{"formula": "clean monoclinic HfO₂(-111) substrate after TaF₅ adsorption", "case": "coverage 0.76 × 10¹⁴ cm⁻², molecular state", "xc": "HSE06-D3//r²SCAN+rVV10", "remark": "not checked against measurements; counts from the monomer, though the vapour can be largely dimers; at best metastable, as a reacted form is lower in r2SCAN+rVV10", "adsorption energy E_ads (negative = exothermic) [eV]": -3.58}
{"formula": "alpha-quartz SiO₂", "sg": "P3₂21, #154", "case": "Zr_Si-Oᵢ complex, charge -1, spin 1/2, about C1 symmetry, nucleus: Zr with 5 O at 1.95 to 2.06 Å, part of the defect, 2.06 Å from the atom with the most spin", "xc": "DD-PBE0 on HSE06 geometries", "remark": "the isotropic part is numerically unsure by about 3 MHz; the isotropic part lacks core polarization", "⁹¹Zr isotropic hyperfine coupling constant [MHz]": 25.9}
{"formula": "β-Si₃N₄(0001) termination carrying 6.0 NH₂ + 6.0 NH per nm²", "case": "Hf atom (in a molecule with no bond to the surface; bonded to 4 O) of intact adsorbed Hf(OtBu)4, at a coverage of 0.67/nm²", "xc": "PBEsol ΔSCF on r²SCAN+rVV10 geometries", "remark": "its lab check passed, but had no case like this; its calibration, in a metal, may not carry over; less sure for a transition metal in a compound", "binding energy Eb of the hafnium 4f7/2 level with respect to the vacuum level of the surface without adsorbates (calibrated to one measured line) [eV]": 20.39}
{"formula": "tetragonal SrTiO3", "sg": "I4/mcm", "case": "Cr on Ti's site, charge +1, spin 1/2, about C1 symmetry, nucleus: Sr with 12 O at 2.65 to 2.95 Å, 3.31 Å from the atom with the most spin", "xc": "r²SCAN on HSE06 geometries", "remark": "some of the distortion may be the host's own; the isotropic part lacks core polarization", "strontium-87 Fermi-contact hyperfine coupling [MHz]": -0.69, "b(⁸⁷Sr) (hyperfine convention A∥ = a + 2b) [MHz]": -0.13}